First-principles data

We ran r²SCAN on an O atom (bonded to 2 Ga and 1 Zn; 3.99 Å from the defect) at an O vacancy with one H 2.6 Å away (charge -1; as H on metal; the missing O was bonded to 1 In and 2 Ga; the metals nearest to the vacant site are Ga at 1.4 Å, In at 1.9 Å, Ga at 2.1 Å, Zn at 3.1 Å and Ga at 3.4 Å) in amorphous oxide with a metal composition of In:Ga:Zn = 1:4:1 (remark: not checked against measurements; a learned potential made the glass; metals trap two of the electrons, and in HSE06 such forms are almost never as stable as charge +1; without the cell's charged background, about 0.2 eV higher per unit of positive charge; with the core hole its sign may differ) and found that its initial-state O 1s core-level shift (CLS) from the mean O binding energy in the defect-free film is -0.03 eV and its initial-state O 1s core-level binding energy shift relative to the same atom in the defect-free structure is -0.07 eV.
When an O atom (bonded to 2 Ga and 1 Zn; 2.47 Å from the defect) at interstitial H (charge -1; as H on metal; nearest metals Ga at 1.6 Å, Zn at 2.1 Å, Ga at 2.3 Å, Ga at 2.9 Å and Ga at 3.1 Å) in amorphous Ga-Zn oxide (Ga:Zn = 2:1) is calculated with r²SCAN (remark: not checked against measurements; a learned potential made the glass; usually not the lowest form at this charge; includes a lasting rearrangement of the glass; without the cell's charged background, about 0.2 eV higher per unit of positive charge; with the core hole its sign may differ), the initial-state O 1s core-level shift (CLS) from the mean O binding energy in the defect-free film is 0.04 eV and the initial-state O 1s core-level binding energy shift relative to the same atom in the defect-free structure is -0.08 eV.
We ran r²SCAN on an O atom (bonded to 1 In and 2 Ga; 2.65 Å from the defect) at an O vacancy holding one H (charge -1; as H on metal; the missing O was bonded to 1 In and 2 Ga; nearest metals Ga at 1.8 Å, In at 2.4 Å, Ga at 2.8 Å, In at 3.4 Å and Ga at 3.5 Å) in amorphous oxide with a metal composition of In:Ga:Zn = 3:2:1 (remark: not checked against measurements; a learned potential made the glass; it may ionize in a larger cell; metals trap two of the electrons, and in HSE06 such forms are almost never as stable as charge +1; without the cell's charged background, about 0.2 eV higher per unit of positive charge; with the core hole its sign may differ) and found that its initial-state O 1s core-level shift (CLS) from the mean O binding energy in the defect-free film is 0.31 eV and its initial-state O 1s core-level binding energy shift relative to the same atom in the defect-free structure is 0.14 eV.
We ran r²SCAN on an O atom (bonded to 1 In, 1 Ga and 2 Zn; to 1 In, 1 Ga and 1 Zn without the defect; 2.86 Å from the defect) at interstitial H (charge -1; as H on metal; nearest metals In at 1.8 Å, In at 2.1 Å, Zn at 2.2 Å, Zn at 2.4 Å and Zn at 3.2 Å) in amorphous oxide with a metal composition of In:Ga:Zn = 1:1:4 (remark: not checked against measurements; a learned potential made the glass; usually not the lowest form at this charge; without the cell's charged background, about 0.2 eV higher per unit of positive charge; with the core hole its sign may differ) and found that its initial-state O 1s core-level shift (CLS) from the mean O binding energy in the defect-free film is -0.31 eV and its initial-state O 1s core-level binding energy shift relative to the same atom in the defect-free structure is -0.18 eV.
When an O atom (bonded to 1 In and 3 Zn; to 4 Zn without the defect; 2.73 Å from the defect) at an O vacancy (charge +2; the missing O was bonded to 3 In and 1 Zn; nearest metals In at 2.2 Å, Zn at 2.2 Å, In at 2.5 Å, In at 2.5 Å and Zn at 3.2 Å) in amorphous In-Zn oxide (In:Zn = 1:2) is calculated with r²SCAN (remark: not checked against measurements; a learned potential made the glass; includes a lasting rearrangement of the glass; without the cell's charged background, about 0.2 eV higher per unit of positive charge; with the core hole its sign may differ), the initial-state O 1s core-level shift (CLS) from the mean O binding energy in the defect-free film is 0.65 eV and the initial-state O 1s core-level binding energy shift relative to the same atom in the defect-free structure is 0.43 eV.
We ran r²SCAN on an O atom (bonded to 2 In and 2 Zn; 3.32 Å from the defect) at an O vacancy (charge 0; the missing O was bonded to 3 In; nearest metals In at 1.9 Å, In at 1.9 Å, In at 2.3 Å, Zn at 3.5 Å and Zn at 3.5 Å) in amorphous In-Ga-Zn oxide (In:Ga:Zn = 3:1:2) (remark: not checked against measurements; a learned potential made the glass; with the core hole its sign may differ) and found that its initial-state O 1s core-level shift (CLS) from the mean O binding energy in the defect-free film is -0.07 eV and its initial-state O 1s core-level binding energy shift relative to the same atom in the defect-free structure is 0.00 eV.
When an O atom (bonded to 3 Ga; 3.09 Å from the defect) at an O vacancy with one H 2.1 Å away (charge -1; as H on metal; the missing O was bonded to 1 In and 2 Ga; the metals nearest to the vacant site are Ga at 1.6 Å, Ga at 1.6 Å, In at 2.3 Å, Ga at 3.5 Å and Ga at 3.8 Å) in amorphous oxide with a metal composition of In:Ga:Zn = 2:3:1 is calculated with r²SCAN (remark: not checked against measurements; a learned potential made the glass; metals trap two of the electrons, and in HSE06 such forms are almost never as stable as charge +1; without the cell's charged background, about 0.2 eV higher per unit of positive charge; with the core hole its sign may differ), the initial-state O 1s core-level shift (CLS) from the mean O binding energy in the defect-free film is -0.16 eV and the initial-state O 1s core-level binding energy shift relative to the same atom in the defect-free structure is -0.15 eV.
We ran r²SCAN on an O atom (bonded to 1 In, 1 Ga and 1 Zn; 1.79 Å from the defect) at interstitial H (charge +1; as a hydroxyl; nearest metals Ga at 2.5 Å, In at 2.6 Å, In at 2.6 Å, In at 2.9 Å and In at 3.1 Å) in amorphous oxide with a metal composition of In:Ga:Zn = 5:1:3 (remark: not checked against measurements; a learned potential made the glass; without the cell's charged background, about 0.2 eV higher per unit of positive charge; with the core hole its sign may differ) and found that its initial-state O 1s core-level shift (CLS) from the mean O binding energy in the defect-free film is -0.09 eV and its initial-state O 1s core-level binding energy shift relative to the same atom in the defect-free structure is 0.40 eV.
We ran r²SCAN on an O atom (bonded to 4 In; 3.91 Å from the defect) at interstitial H (charge +1; as a hydroxyl; nearest metals In at 2.5 Å, In at 2.6 Å, In at 2.7 Å, In at 2.8 Å and Zn at 2.9 Å) in amorphous In-Zn-O with In:Zn = 5:1 (remark: not checked against measurements; a learned potential made the glass; without the cell's charged background, about 0.2 eV higher per unit of positive charge; with the core hole its sign may differ) and found that its initial-state O 1s core-level shift (CLS) from the mean O binding energy in the defect-free film is -0.12 eV and its initial-state O 1s core-level binding energy shift relative to the same atom in the defect-free structure is -0.05 eV.
When an O atom (bonded to 2 In and 2 Zn; 3.10 Å from the defect) at an O vacancy holding one H (charge +1; as H on metal; the missing O was bonded to 1 Ga and 3 Zn; nearest metals Zn at 1.8 Å, Zn at 2.0 Å, Zn at 2.3 Å, Ga at 2.9 Å and Zn at 3.4 Å) in amorphous In-Ga-Zn oxide (In:Ga:Zn = 2:1:3) is calculated with r²SCAN (remark: not checked against measurements; a learned potential made the glass; without the cell's charged background, about 0.2 eV higher per unit of positive charge; with the core hole its sign may differ), the initial-state O 1s core-level shift (CLS) from the mean O binding energy in the defect-free film is -0.31 eV and the initial-state O 1s core-level binding energy shift relative to the same atom in the defect-free structure is -0.07 eV.
We ran r²SCAN on an O atom (bonded to 1 In, 1 Ga and 2 Zn; 3.74 Å from the defect) at an O vacancy (charge 0; the missing O was bonded to 1 In and 2 Zn; nearest metals Zn at 1.6 Å, In at 1.6 Å, Zn at 1.9 Å, Ga at 3.4 Å and Ga at 3.6 Å) in amorphous oxide with a metal composition of In:Ga:Zn = 1:2:1 (remark: not checked against measurements; a learned potential made the glass; with the core hole its sign may differ) and found that its initial-state O 1s core-level shift (CLS) from the mean O binding energy in the defect-free film is 0.28 eV and its initial-state O 1s core-level binding energy shift relative to the same atom in the defect-free structure is 0.09 eV.
When an O atom (bonded to 1 Ga and 3 Zn; 3.01 Å from the defect) at interstitial H (charge +1; as a hydroxyl; nearest metals Ga at 2.4 Å, Zn at 2.7 Å, Ga at 2.8 Å, Zn at 2.8 Å and Ga at 3.4 Å) in amorphous Ga-Zn-O with Ga:Zn = 1:1 is calculated with r²SCAN (remark: not checked against measurements; a learned potential made the glass; without the cell's charged background, about 0.2 eV higher per unit of positive charge; with the core hole its sign may differ), the initial-state O 1s core-level shift (CLS) from the mean O binding energy in the defect-free film is 0.83 eV and the initial-state O 1s core-level binding energy shift relative to the same atom in the defect-free structure is 0.63 eV.